| Formula | Case | Theory | Remark | lg(r$_{net}$ / s⁻¹) per site, competing pathways excluded, T = 150 °C | lg(r$_{net}$ / s⁻¹) per site, competing pathways excluded, T = 250 °C | lg(r$_{net}$ / s⁻¹) per site, competing pathways excluded, T = 350 °C |
|---|---|---|---|---|---|---|
| amorphous Si$_{3}$N$_{4}$, surface groups: 4.3 NH$_{2}$/nm² + 4.3 NH/nm² | reaction RuO4 → RuO4* (in which the surface's Si-N bond parts) at a full inhibitor layer of benzotriazole (bound by benzotriazole + NH2* → C6H4N3* + NH3; 3.4 per nm²), less one molecule per cell,, surface cell area 1.16 nm², p = 10 Pa | transition-state theory on HSE06-D3(BJ)//r²SCAN+rVV10 | not checked against measurements; from a constrained structure, not a true saddle; its edge-sharing tetrahedra may be unusually reactive; one patch of a glass that a learned potential made; the final products' energy is unknown; the slab has a lower form; with estimated vibrations | -39.3 | -31.6 | -26.4 |